First-principles data

Compound, Space group, Method, Result
Ta4Mn3Fe, Pmmm, r2SCAN, occupation n_5d per Ta atom 4.0; mean energy of the filled tantalum 5d states measured from the Fermi level -2.91 eV; occupation n_3d per Mn atom 6.0; mean energy of the filled manganese 3d states measured from the Fermi level -1.99 eV; occupation n_3d per Fe atom 6.9; mean energy of the filled iron 3d states measured from the Fermi level -2.21 eV
Na5AlO4, "Pbca, no. 61", r2SCAN, energy separation between the two highest valence bands 0.00 eV
ZrMnFe, "Imma, no. 74", r2SCAN, net spin moment 1.20 Bohr magnetons per atom
PdCuGe, "C2/m, no. 12", r2SCAN, elastic stiffness constant C46 -9.7 GPa
KPaV2O8, P-3m1, HSE06, computed minimum vertical gap between the valence and conduction bands 4.76 eV; computed E_g (with SOC) 4.64 eV; computed min. direct gap (incl. SOC) 4.70 eV
HoCuGe, "P6_3mc, no. 186", r2SCAN, nearest-neighbour Cu–Ge distance 2.47 Å; nearest-neighbour Ho–Cu distance 2.89 Å
Sc4Ti2N3S3, "C2/c, no. 15", HSE06, computed band gap 0.00 eV
CsCu2TaS4, "Ama2, no. 40", r2SCAN+rVV10, Bader partial charge averaged over Cs sites 0.84 e; Bader partial charge averaged over Cu sites 0.47 e; Bader partial charge averaged over Ta sites 1.92 e; Bader partial charge averaged over S sites -0.93 e
BeZnSn2As4, "I-42m, no. 121", r2SCAN, elastic stiffness constant C11 105 GPa; elastic stiffness constant C12 46.1 GPa; elastic stiffness constant C13 47.4 GPa; elastic stiffness constant C33 100 GPa; elastic stiffness constant C44 51.9 GPa; elastic stiffness constant C66 51.4 GPa
Tb2Ni5C3, "P4/mbm, no. 127", r2SCAN, average Bader volume of Tb 15.8 Å³; average Bader volume of Ni 13.3 Å³; average Bader volume of C 9.7 Å³
TlTcH2Cl8, "C2/m, no. 12", r2SCAN+rVV10, occupation n_6s per Tl atom 1.6; DOS-weighted average of E − E_VBM over occupied Tl 6s states -4.82 eV; occupation n_6p per Tl atom 1.0; occupation n_4d per Tc atom 5.2; DOS-weighted average of E − E_VBM over occupied Tc 4d states -3.56 eV; occupation n_1s per H atom 0.5
PdZr3S6, "R-3, no. 148", r2SCAN, ρλ product along the least favorable axis 182 ×10⁻¹⁶ Ω m²
C5H7N3O2S, "P2_1/c, no. 14", r2SCAN+rVV10 shifted to the HSE06 gap, direct absorption edge (α = 1 μm⁻¹) 4.77 eV; computed energy difference ΔE (absorption onset minus band gap) 0.12 eV; direct absorption edge (α = 10 μm⁻¹) 4.99 eV; direct optical absorption coefficient α at λ = 589 nm 0.00 per μm; ideal solar conversion efficiency of a 0.5 micron thick PV cell without phonon-assisted absorption 0.0 %
Ca4ZnTa3N8, "R-3m, no. 166", r2SCAN, average volume per atom 12.1 Å³ per atom
Sc6PS4, "Cmcm, no. 63", r2SCAN, N_3d(E_F) of Sc in states/(eV·Sc atom) 0.82; N_3p(E_F) of P in states/(eV·P atom) 0.042; N_3p(E_F) of S in states/(eV·S atom) 0.056
AgPuTiS4, "Imma, no. 74", r2SCAN, Drude plasma frequency 0.56 eV; rms band velocity at the Fermi level 0.87 ×10⁵ m/s; λ × ρ_0 178 ×10⁻¹⁶ Ω m²; lowest Drude plasma frequency 0.45 eV; maximum Drude plasma frequency 0.71 eV; resistivity scaling figure of merit ρλ for the best axis 137 ×10⁻¹⁶ Ω m²